DFT results

compound & space group & case & method & remark & result \\
\hline
ordered In$_{0.5}$Ga$_{0.5}$Sb & Cm & Pb$_\text{Ga}$ center (6-fold site), 1/8 substitution & LDA & - & density of states within about 0.4 eV of the Fermi level 0.422 states/eV per atom \\
pentatitanium trisilicide & P6$_3$/mcm & - & r2SCAN & - & density of states within about 0.4 eV of the Fermi level 0.616 states/eV per atom \\
CuBiOTe & P4/nmm & P$_\text{Te}$ center, 1/8 substitution & SCAN & - & density of states within about 0.4 eV of the Fermi level 0.171 states/eV per atom \\
ThAs & Pm-3m & - & r2SCAN+D4 & - & density of states within about 0.4 eV of the Fermi level 0.690 states/eV per atom \\
Cr$_4$MnVO$_8$ & F-43m & - & PBEsol & not the ground state; doubtful & density of states within about 0.4 eV of the Fermi level 0.325 states/eV per atom; spin polarisation near the Fermi level 13.62 % \\
ordered Ta$_{0.5}$Nb$_{0.5}$Ru$_3$ & P4/mmm & Nb$_\text{Ta}^{×}$ center, 32 atoms per supercell & vdW-DF-cx & - & density of states within about 0.4 eV of the Fermi level 1.065 states/eV per atom \\
CoNi$_2$Si$_6$ & P-3m1 & Si$_\text{Ni}^{×}$ center, 36 atoms per supercell & r2SCAN & - & density of states within about 0.4 eV of the Fermi level 0.231 states/eV per atom \\
Sn4S4SeTe3 & Cm & neutral Te vacancy (site 2 of 3), 24-atom cell & PBE & - & density of states within about 0.4 eV of the Fermi level 0.244 states/eV per atom \\
Ba$_4$Sn$_2$TiRuO$_{12}$ & I4/mmm & - & AM05 & doubtful & density of states within about 0.4 eV of the Fermi level 0.189 states/eV per atom; spin polarisation near the Fermi level -70.61 % \\
LiZn$_3$ & P6$_3$/mmc & - & PBE & doubtful & density of states within about 0.4 eV of the Fermi level 0.232 states/eV per atom \\
ordered W$_{0.75}$Mo$_{0.25}$ & P2/m & V$_\text{Mo}^{×}$ center, 32 atoms per supercell & PBEsol & - & density of states within about 0.4 eV of the Fermi level 0.528 states/eV per atom \\
GaB$_2$As$_3$ & P3m1 & F$_\text{i}^{×}$ center, 36 atoms per supercell & r2SCAN & - & density of states within about 0.4 eV of the Fermi level 0.058 states/eV per atom \\
HfTi3Si8 & Amm2 & In substituting for Si (next to 2 Hf, 6 Si and 4 Ti), 6.25% In & revPBE & - & density of states within about 0.4 eV of the Fermi level 0.290 states/eV per atom \\
Ge$_2$Si$_3$C$_3$Sn$_2$ & P3m1 & Al$_\text{Ge}$ center (4-fold site), 16.7% Al substitution & PBEsol & - & density of states within about 0.4 eV of the Fermi level 0.121 states/eV per atom \\
ZnFe7 & P4/mmm & middle pair & r2SCAN & - & density of states within about 0.4 eV of the Fermi level 0.625 states/eV per atom; spin polarisation near the Fermi level -53.96 %; net spin moment of the cell 36.61 μB; largest spin moment on one atom 2.775 μB; interaction energy of the pair (negative for attraction) 0.106 eV \\
ordered HfTa$_{0.5}$Nb$_{0.5}$C$_2$ & C2/m & V$_\text{Hf}^{×}$ center (site 3 of 3), 32 atoms per supercell & PBEsol & - & density of states within about 0.4 eV of the Fermi level 0.235 states/eV per atom \\